[HSE06] monoclinic HfO2 [P21/c], Al on Hf's site next to Ba on Hf's site, in its lowest form at each charge (remark: not checked against measurements): relaxation volume (charge -3, Fermi level at the valence band top) = 15.4 Å³, relaxation volume (charge -3, Fermi level at the conduction band bottom) = 15.2 Å³, slope of the formation energy with tensile biaxial strain in the (001) plane (charge -3, Fermi level at the valence band top) = -303 meV/%, slope of the formation energy with tensile strain under uniaxial stress along [100] (charge -3, Fermi level at the valence band top) = -215 meV/%